Hf1 S8 Sn2 Ta1 (C2/m), Bi dopant on a Sn site, 1 out of 4 by OFR2 (remark: doubtful: it includes the strain energy of another functional's geometry) -> substitution energy 1.4 eV
C15 ZrCr$_2$, W dopant on a Zr site, 1 out of 8 by r2SCAN+rVV10 (remark: doubtful: it includes the strain energy of another functional's geometry) -> substitution energy 0.2 eV
Au1 Ca1 O6 Pt2 (C2/m), F dopant on an O site (3-fold site), 1 out of 18 by DFT (PBEsol) -> substitution energy 0.3 eV
Ge2 Sn1 (Pmm2), In dopant on a Sn site (site 2 of 4), 1 out of 8 by HSE06 hybrid DFT (remark: doubtful: it includes the strain energy of another functional's geometry) -> substitution energy 0.2 eV
Sr2CaInN (P4/mmm), La substituting for Sr, 1 in 16 by HSE06 hybrid DFT (remark: doubtful: it includes the strain energy of another functional's geometry) -> substitution energy -1.5 eV
Cd1 Se3 Te3 Zn5 (Cm), Li dopant on a Zn site (site 3 of 5), 1 out of 15 by DFT (PBEsol) -> substitution energy -0.3 eV
Fe4 Hf1 Zr1 (F-43m), Ru dopant on a Fe site, 1 out of 16 by DFT (PBEsol) -> substitution energy 0.0 eV
Ba2 Mg4 Sb1 Sn3 (P-4m2), Ge dopant on a Sb site, 1 out of 4 by BEEF-vdW (remark: doubtful: it includes the strain energy of another functional's geometry) -> substitution energy 0.4 eV
Sr2MgAu4In3 (C222), Pt substituting for Au (site 1 of 3), 1 in 12 by vdW-DF-C09 (remark: doubtful: it includes the strain energy of another functional's geometry) -> substitution energy -0.3 eV
Pt3 S4 Se4 V1, In dopant on a Pt site (next to 3 S and 3 Se) in a sheet, 1 out of 9 by BLYP (remark: doubtful: it includes the strain energy of another functional's geometry) -> substitution energy 0.1 eV
Cr3Si-type triniobium aluminide, Pd dopant on an Al site, 1 out of 16 by r2SCAN meta-GGA -> substitution energy -0.1 eV
Cl2 O5 Sb4 (P2$_1$/c), Br dopant on a Cl site, 1 out of 8 by DFT-LDA (remark: doubtful: it includes the strain energy of another functional's geometry) -> substitution energy 0.3 eV
Ba1 Cu2 O2 (I4$_1$/amd), Rh dopant on a Cu site, 1 out of 12 by HSE06 hybrid DFT -> substitution energy 1.3 eV
Cl6 Cs2 Li1 Rh1 (P-3m1), S dopant on a Cl site, 1 out of 18 by r2SCAN meta-GGA -> substitution energy 2.2 eV
Sb2 Sn1 Te4 (R-3m), Lu dopant on a Sb site, 1 out of 8 by HSE06 hybrid DFT (remark: doubtful: it includes the strain energy of another functional's geometry) -> substitution energy -3.5 eV
As2 In4 N1 P1 (P-42m), Si dopant on an As site, 1 out of 8 by r2SCAN meta-GGA -> substitution energy 1.8 eV